Computed values

trigonal WSeTe (P3̄m1, trigonal), 2D sheet, 4 ML by LDA => ionisation energy 4.29 eV
trigonal AlYO₃ (P3m1, trigonal), (112̄0) surface, 6.6 Å thick by PBEsol => mean distance to the closest neighbouring atom 1.875 Å, distance between the top and bottom atomic planes of the slab 5.276 Å, minimum nearest-neighbour distance 1.748 Å
ferroelectric NaNO₂, (010) surface, 5.4 Å thick by BLYP (remark: doubtful: it includes the strain energy of another functional's geometry) => surface energy per unit area 0.35 J m⁻²
rhombohedral Hf₂WTi₂C₅ (R3m, rhombohedral), B replacing C (site 1 of 5), doped with 20% boron by r2SCAN+rVV10 => density of states within about 0.4 eV of the Fermi energy 0.285 states/eV per atom
Sc2VN3 (P-3m1), (10-10) surface, 13.3 Å film by PBE => mean distance to the closest neighbouring atom 2.082 Å, distance between the top and bottom atomic planes of the slab 12.20 Å, minimum nearest-neighbour distance 1.856 Å
t-HfO₂ by HSE06@PBE => theoretical width of the largest electronic gap close to EF 6.477 eV, theoretical HOMO-LUMO energy gap ΔEHL 6.477 eV [measured: HfO2 (monoclinic, P21/c): band gap = 5.8 eV]
orthorhombic Ti₈CN₇ (Cmmm, orthorhombic) by r2SCAN => length of lattice vector a 6.010 Å, b 12.03 Å, lattice parameter c 4.250 Å
InGaSe2 (Cm) by r2SCAN+D3(BJ) => average volume per atom 25.6 Å³/atom
1T-SnSe₂, 2D sheet, 2 ML by LDA => ionisation energy 6.07 eV
Zn3SSeTe (P3m1), neutral Zn vacancy (next to 3 Se and 1 Te), under +0.75% of biaxial strain in the (0001) plane (on the ordered crystal's own axes), 24-atom cell by PBE => mean outward displacement of first-shell atoms from the defect site -0.134 Å, largest displacement magnitude among host-lattice atoms 0.236 Å
ThCr2Si2-type SrCo₂P₂, (101) surface, 7.1 Å thick by PET-OMat-S (machine-learned potential) => surface energy per unit area 1.06 J m⁻²
trigonal Au₃AgIn (P3m1, trigonal), (112̄0) surface, 6.9 Å thick by PBE => density of states within about 0.2 eV of the Fermi energy 0.409 states/eV per atom
monoclinic Al₄GeO₈ (C2/m, monoclinic), (001) surface, 15.2 Å thick by r2SCAN => mean distance to the closest neighbouring atom 1.783 Å, distance between the top and bottom atomic planes of the slab 14.28 Å, minimum nearest-neighbour distance 1.710 Å
monoclinic MgSc₂GeO₆ (P2₁/c, monoclinic) by r2SCAN+D3(BJ) => theoretical width of the largest electronic gap close to EF 5.019 eV, theoretical HOMO-LUMO energy gap ΔEHL 5.019 eV
GaAl2PAs2 (Imm2), (100) surface, 8.0 Å film by LAK => theoretical minimum direct band gap 2.035 eV
tetragonal Ge₂TeS (P4/mmm, tetragonal) by RPBE => mixing energy relative to GeS and GeTe in the Fm3̄m structure 95.67 meV atom⁻¹